DFT results

Q: What does r²SCAN give for a dilute Nb solute in hcp Hf (P63/mmc)?
A: The ΔH_sol(Nb on Hf site) is 0.59 eV, the solution energy of Nb on the Hf site at saturation is 0.59 eV and the change in supercell volume on replacing one hafnium atom with niobium is -4.1 Å3.